C11H12ClNO4 (space group P-1) / r²SCAN+rVV10 / effective mass of electrons 9.30 m_0